We ran DFT-LDA on Pt₃Cu₂ in P3̄m1, #164 (using the Cu₂Al₃ cell parameters) and found that its average DOS within approximately ±0.2 eV of the Fermi level is 1.402 states/eV per atom.
We ran r2SCAN+rVV10 on Bi₂AgCuO₄ in C2/m, #12 and found that its atomic volume is 17 A^3/atom.
We ran r2SCAN+SOC on Na2TlPSe4 in I-42m (at 6 GPa) and found that its atomic volume is 24 A^3/atom.
We ran PET-OMat-S (machine-learned potential) on CoFeMn₂Y₂Ge₄ in C222, #21 and found that its shear sound speed (polycrystalline) is 2.747 km/s and its elastic Debye temperature θD is 357.7 K.
When InMn₂B₂ in Cmmm, #65 is calculated with r2SCAN meta-GGA, the D_calc is 7.938 g/cm3, the average nearest-neighbor distance is 2.069 Å, the lattice constant a is 2.877 Å, the cell length b is 12.49 Å, the unit-cell parameter c is 2.868 Å and the average distance from the Mn site to its 6 nearest neighbors is 2.122 Å.
We ran vdW-DF-C09 on SrCaSb in I4/mmm (at 6 GPa) (remark: without LO-TO splitting) and found that its highest Γ-point phonon frequency is 243 cm^-1.
When HgCuLiSiS₄ in I4̄, #82 is calculated with HISS, the computed lowest direct band-gap energy E_dir is 2.803 eV.
When Pt2GeSi in Fm-3m is calculated with DFT (PBEsol), the atomic volume is 15 A^3/atom.
We ran DFT (PBEsol) on Li2BeSi in F-43m and found that its atomic volume is 12 A^3/atom.
We ran r2SCAN meta-GGA on W₄Si₃C in Fmm2, #42 and found that its formation energy per atom is 0.2 eV/atom.
When SnCdCu₂Se₃S in Cm, #8 is calculated with PET-OMat-S (machine-learned potential), the atomic volume is 24 A^3/atom.
We ran MGGAC on GeC in P4₂/mnm, #136 (using the SiC cell parameters) and found that its computed energy gap is 2.6 eV.